DFT results

r2SCAN+rVV10 gives the titanium tin sulfide TiSnS4 in C2/m an interband onset of 0.98 eV, a sunlight absorbed by an opaque piece of 66 %, a daylight through a 10 nm film of 44 %, a width of hyperbolic range of 0.00 eV and a mean interband ε2 from 800 to 2500 nm of 3.7.

r2SCAN+rVV10 gives CsTl2Zn2Cl7 in R32 a mean Bader basin volume (Cs) of 38.3 Å³, a mean Bader basin volume (Tl) of 35.9 Å³, a mean Bader basin volume (Zn) of 12.5 Å³ and a mean Bader basin volume (Cl) of 33.2 Å³.

DFT-r2SCAN predicts that the titanium nickel silicide Ti2Ni3Si4 in Cmce has a states at the Fermi level per eV per atom of its element (Ti 3d) of 0.91, a states at the Fermi level per eV per atom of its element (Ni 3d) of 0.37 and a states at the Fermi level per eV per atom of its element (Si 3p) of 0.14.

r2SCAN+rVV10 gives CdHg4As2I4 in P21 a mean Bader charge (Hg) of 0.28 e, a mean Bader charge (Cd) of 0.81 e, a mean Bader charge (As) of -0.02 e and a mean Bader charge (I) of -0.48 e.

DFT-r2SCAN predicts that Mn5PdS8 in F-43m has an absorption of a small sphere in water (400 to 700 nm) of 16 μm²/μm³ and an absorption of a small sphere in water (700 to 1350 nm) of 8.6 μm²/μm³.

DFT-HSE06 predicts that the cesium potassium iron chloride Cs2KFeCl6 in Fm-3m has a sizes of the largest moments within atomic spheres (Fe) of 4.13 μB.

r2SCAN+rVV10 predicts that the lanthanum bismuth nitride La4Bi3N2 in C2/m has a unscreened plasma energy of free electrons of 2.06 eV, a least unscreened plasma energy over polarisations of 1.00 eV, a lowest plasmon of 12.36 eV, a sunlight absorbed by an opaque piece of 64 %, a daylight through a 10 nm film of 43 % and a width of hyperbolic range of 0.21 eV.

r2SCAN+rVV10 shifted to the HSE06 gap predicts that CaCd3Br8 in R-3m has a refractive index at 589 nm (across c) of 2.00 and a refractive index at 589 nm (along c) of 1.97.